Computed values

Calculations on Cd3In2 (P-3m1) (on the lattice of Au3In2) with DFT (LDA) (remark: doubtful: the k-mesh, or the interpolation on it, may be too coarse) yield a density of states within about 0.2 eV of the Fermi level of 0.268 states/eV per atom.

Calculations on Y2GeSiO7 (Cm) (-1% isotropic strain within the (010) plane) with DFT-PBE (remark: doubtful) yield a hole mass (harmonic mean over directions) of 3.247 m_e.